crystal; symmetry; functional; electronic density of states at the Fermi level N(EF) [per eV per atom]
Mg5ZrAu6; Immm; DFT (r2SCAN); 0.38